Calculated properties

* trigonal Fe5Sn in P-3m1, -4.5% biaxial (0001) strain at constant perpendicular cell length: DFT-PBEsol (remark: doubtful) energy relative to the unstrained cell 82.82 meV/atom
* Cd7BeS6Se2 in P3m1, +2% biaxial strain in the (11-20) plane, other dimensions held: MACE-MPA-0 (machine-learned potential) energy relative to the unstrained cell 7.346 meV/atom, mean in-plane stress, positive in tension 2.207 GPa
* tetragonal Ge3HfLa2Rh4 in P-4m2, +2% biaxial (100) strain at constant perpendicular cell length: MACE-MPA-0 (machine-learned potential) energy relative to the unstrained cell 12.03 meV/atom, mean in-plane stress, positive in tension 4.676 GPa
* MnP-type MoAs in Pnma, +1% biaxial strain in the (001) plane: CHGNet 0.3.0 (machine-learned potential) energy relative to the unstrained cell 0.957 meV/atom, mean in-plane stress, positive in tension 0.914 GPa
* orthorhombic MoP2 in Cmc21, -0.8% (001) biaxial strain: SevenNet-0 (machine-learned potential) energy relative to the unstrained cell 0.767 meV/atom, mean in-plane stress, positive in tension -1.049 GPa
* Ca3SiO in Pnma, -1.5% uniaxial strain along [100]: DFT-PBEsol energy relative to the unstrained cell 1.881 meV/atom, uniaxial stress, positive in tension -1.898 GPa
* tetragonal Cr8GaIn in P4/m, +1.5% shear, axes [110] and [001]: PET-OMat-S (machine-learned potential) energy relative to the unstrained cell 0.782 meV/atom, shear stress 1.317 GPa
* VMnIrRh in Pmmm, +3% biaxial strain in the (001) plane: PET-OMat-S (machine-learned potential) energy relative to the unstrained cell 23.91 meV/atom, mean in-plane stress, positive in tension 9.091 GPa
* D019 Fe3Ga, uniaxial strain ε = +1% along [0001]: CHGNet 0.3.0 (machine-learned potential) energy relative to the unstrained cell 0.469 meV/atom, uniaxial stress, positive in tension 1.290 GPa
* orthorhombic Co2Cu3Ni2 in Imm2, uniaxial strain ε = -1% along [001]: EAM (force field) energy relative to the unstrained cell 0.716 meV/atom, uniaxial stress, positive in tension -2.080 GPa
* K2NaLaF6 in I4/m, +0.75% biaxial strain in the (001) plane: SevenNet-l3i5 (machine-learned potential) energy relative to the unstrained cell 0.283 meV/atom, mean in-plane stress, positive in tension 0.326 GPa
* orthorhombic I3OP in Pmn21, uniaxial strain ε = +1.5% along [001]: HSE06+D3 energy relative to the unstrained cell 0.326 meV/atom, uniaxial stress, positive in tension 0.088 GPa
* monoclinic Al2Cu4InS4ScSe4 in C2, +2% biaxial (100) strain at constant perpendicular cell length: CHGNet 0.3.0 (machine-learned potential) energy relative to the unstrained cell 6.425 meV/atom, mean in-plane stress, positive in tension 2.303 GPa
* LaAlTeSe in Pm, -2.25% uniaxial strain along [010], other dimensions held: DFT-r2SCAN energy relative to the unstrained cell 4.405 meV/atom, uniaxial stress, positive in tension -2.286 GPa
* orthorhombic As2Ba2Hg in Cmc21, -2.4% (001) biaxial strain: DFT-r2SCAN energy relative to the unstrained cell 8.164 meV/atom, mean in-plane stress, positive in tension -1.639 GPa
* trigonal Hf3PtSe8 in P-3m1, -4.5% biaxial (0001) strain at constant perpendicular cell length: r²SCAN+D3(BJ) energy relative to the unstrained cell 56.25 meV/atom, mean in-plane stress, positive in tension -8.865 GPa
* rhombohedral S2Se2Sn5Te in R3m, +0.8% (10-10) biaxial strain: DFT-r2SCAN energy relative to the unstrained cell 0.557 meV/atom, mean in-plane stress, positive in tension 0.411 GPa
* CsCl-type FeSi, +1.5% (111) biaxial strain: DFT (LDA) energy relative to the unstrained cell 5.320 meV/atom, mean in-plane stress, positive in tension 6.309 GPa
* orthorhombic GeO8Sn3 in Immm, -0.8% (001) biaxial strain: rigid-ion Morse (force field) energy relative to the unstrained cell 2.610 meV/atom, mean in-plane stress, positive in tension -4.702 GPa
* orthorhombic B2BaGa2O7 in Cmcm, -1.5% (001) biaxial strain: DFT-r2SCAN energy relative to the unstrained cell 4.155 meV/atom, mean in-plane stress, positive in tension -3.478 GPa
* cubic F3HLi4 in Pm-3m, uniaxial strain ε = +1.5% along [111]: DFT-r2SCAN energy relative to the unstrained cell 0.596 meV/atom, uniaxial stress, positive in tension 2.229 GPa
* monoclinic GeSi7 in Cm, +1.6% biaxial (010) strain at constant perpendicular cell length: MACE-MPA-0 (machine-learned potential) energy relative to the unstrained cell 6.514 meV/atom, mean in-plane stress, positive in tension 3.034 GPa
* GeSiO4 in I41md, -3% biaxial strain in the (001) plane: rigid-ion Morse (force field) energy relative to the unstrained cell 25.10 meV/atom, mean in-plane stress, positive in tension -15.91 GPa
* low-temperature monoclinic BaBiO3 in P21/c, +3.6% shear, axes [010] and [100]: PET-OMAD-S (machine-learned potential) energy relative to the unstrained cell 3.881 meV/atom, shear stress 2.059 GPa